DFT results

Co3NiSi8 (space group C2/m); PBEsol; shortest distance from Ni to its first shell of neighbours: 2.321 Å; longest distance from Ni to its first shell of neighbours: 2.335 Å